DFT results

- Ba2PdBi3 (space group Pmm2): r2SCAN+rVV10 elastic constant (C44) 1.9 GPa, elastic constant (C55) 12.4 GPa, elastic constant (C66) 18.0 GPa
- Ta4W3 (space group #139): DFT (r2SCAN) elastic constant (C11) 361 GPa, elastic constant (C12) 198 GPa, elastic constant (C13) 183 GPa, elastic constant (C33) 343 GPa, elastic constant (C44) 71.3 GPa, elastic constant (C66) 71.6 GPa
- Y6CoRh5 (space group #65): DFT (r2SCAN) elastic constant (C44) 39.5 GPa, elastic constant (C55) 39.4 GPa, elastic constant (C66) 51.6 GPa
- YSc3C2Se2 (space group #156): DFT (r2SCAN) elastic constant (C11) 220 GPa, elastic constant (C12) 68.4 GPa, elastic constant (C13) 58.4 GPa, elastic constant (C33) 246 GPa, elastic constant (C44) 83.3 GPa, elastic constant (C14) -5.6 GPa